r²SCAN predicts that gold-197 Mössbauer spectra of Pd₂CuAu (R3̄m) has a ΔE_Q(Au) of 0.30 mm/s, a principal component of the electric field gradient at the gold site of 2.81 ×10²¹ V/m² and a (V_xx − V_yy)/V_zz at the Au site of 0.00.

r²SCAN predicts that iridium-193 Mössbauer spectra of Ca₂TiIrO₆ (P2₁/c) has a ΔE_Q(Ir) of -0.64 mm/s, a principal component of the electric field gradient at the iridium site of -3.87 ×10²¹ V/m² and a (V_xx − V_yy)/V_zz at the Ir site of 0.68.

r²SCAN predicts that iridium-193 Mössbauer spectra of Mg₁₃Ir₃ (R3̄c) has a ΔE_Q(Ir) of -0.46 mm/s, a principal component of the electric field gradient at the iridium site of -2.91 ×10²¹ V/m² and a (V_xx − V_yy)/V_zz at the Ir site of 0.35.

r²SCAN predicts that gold-197 Mössbauer spectra of MnPd₈Au₂ (C2/m) has a ΔE_Q(Au) of 0.09 mm/s, a principal component of the electric field gradient at the gold site of 0.75 ×10²¹ V/m² and a (V_xx − V_yy)/V_zz at the Au site of 0.70.